First-principles data

PET-OMat-S (machine-learned potential) run on Nb₅TiGe₃ (R3, rhombohedral) finished: C11 = 191.8 GPa, C12 = 111.7 GPa, C13 = 105.2 GPa, C33 = 249.3 GPa, C44 = 44.33 GPa
PET-OMat-S (machine-learned potential) run on IrCu (Pm-3m) finished: C11 = 220.0 GPa, C12 = 220.0 GPa, C44 = 129.1 GPa
SevenNet-l3i5 (machine-learned potential) run on Pt₂ZrSi₂ (I4/mmm, tetragonal), on the lattice of ZrNi2Si2 finished: C11 = 409.0 GPa, C12 = 434.8 GPa, C13 = 315.0 GPa, C33 = 515.1 GPa, C44 = 48.21 GPa
GGA-PBEsol run on AlAu (P2₁3, cubic) (remark: doubtful: the cell is unstable against strain in DFT) finished: C11 = 58.80 GPa, C12 = 148.8 GPa, C44 = 18.40 GPa
PET-OMat-S (machine-learned potential) run on Pb₃Co₂ (P3̄m1, trigonal) finished: C11 = 75.59 GPa, C12 = 57.52 GPa, C13 = 49.33 GPa, C33 = 100.6 GPa, C44 = 23.43 GPa
r²SCAN run on Os₆BSi₂ (P6̄2m, hexagonal) (remark: doubtful: the cell is unstable against strain in DFT) finished: C11 = 364.8 GPa, C12 = 440.7 GPa, C13 = 214.1 GPa, C33 = 637.6 GPa, C44 = 164.7 GPa
MACE-MPA-0 (machine-learned potential) run on Ag₃O₂ (R3̄m, rhombohedral) finished: C11 = 33.41 GPa, C12 = 20.09 GPa, C13 = 18.91 GPa, C33 = 33.05 GPa, C44 = -0.48 GPa
MACE-MPA-0 (machine-learned potential) run on CuCa₄O₅ (I4/m, tetragonal) finished: C11 = 52.04 GPa, C12 = 218.4 GPa, C13 = 73.02 GPa, C33 = 191.1 GPa, C44 = 68.44 GPa
SevenNet-0+D3(BJ) (machine-learned potential) run on ZnBa₂O₃ (P3̄m1, trigonal) (remark: doubtful: the cell is unstable against strain in DFT) finished: C11 = -24.80 GPa, C12 = 190.6 GPa, C13 = 60.89 GPa, C33 = 143.4 GPa, C44 = 22.38 GPa
vdW-DF-C09 run on CaIn₂Ge (Fm3̄m, cubic) (remark: doubtful: the cell is unstable against strain in DFT) finished: C11 = 29.28 GPa, C12 = 49.27 GPa, C44 = 14.50 GPa
HSE run on AlAgPtMo (F4̄3m, cubic) (remark: doubtful: the cell is unstable against strain in DFT) finished: C11 = 171.6 GPa, C12 = 176.3 GPa, C44 = 91.60 GPa
PET-OMat-S (machine-learned potential) run on VInAgF₆ (F4̄3m, cubic) finished: C11 = 52.84 GPa, C12 = 28.69 GPa, C44 = -3.45 GPa